Simulation summary

Task: estimate the r2SCANh result for monoclinic KHI2 (C2/m) (remark: without LO-TO splitting).
Answer: highest-frequency Γ mode without LO–TO splitting 603 cm⁻¹

Task: estimate the r2SCAN with the coupling to phonons result for rhombohedral CoNi3P8 (R-3) (spin-orbit: if heavy).
Answer: Sommerfeld coefficient γ (r2SCAN, SOC-corrected where applicable) 12.04 mJ/(mol K²)

Q: What does Slack's formula on r2SCAN+rVV10's elastic constants give for trigonal Mo2AsTe4 (P-3m1)?
A: The Slack-model lattice thermal conductivity κL at 300 K is 3.3 W/m-K.

Task: estimate the r²SCAN result for orthorhombic ZrSnO4 (Pmmm).
Answer: electronic contribution to the dielectric constant from r2SCAN 4.38

Q: What does AMSET without the carriers' screening of phonons (r2SCAN's bands fitted to HSE06's, with spin-orbit coupling) give for monoclinic Ag2Al2Te3S (C2)?
A: The n-type carrier mobility at 600 K computed with AMSET is 132 cm² V⁻¹ s⁻¹, the AMSET-calculated power factor (PF) at 600 K, maximised over electron concentration is 5.7 μW/(cm K²), the AMSET-predicted Seebeck coefficient α at 600 K for 10¹⁹ cm⁻³ electron doping is -190 μV K⁻¹, the peak n-type ZT at 600 K with an assumed lattice thermal conductivity is 0.28, the electron mobility μe at 600 K along the second-highest-mobility axis (AMSET) is 129 cm² V⁻¹ s⁻¹ and the polar optical phonon scattering rate of electrons in the pure crystal at 600 K is 59.8 per ps.

Q: What does r2SCAN+rVV10 give for Ga3N2O2F11 (C2/m)?
A: The density is 3.52 g/cc, the energy relative to competing phases is 8 meV per atom and the cohesive energy Ec is 4.02 eV atom⁻¹.

Q: What does r²SCAN give for the (1 1 0) face of cubic LiNi2Al (Fm-3m)?
A: The surface formation energy is 1.62 J/m².

Task: estimate the r²SCAN result for tetragonal Sr2Ta5Fe4Co2Sb5S2 (I-4m2).
Answer: net magnetization 0.00 Bohr magnetons per atom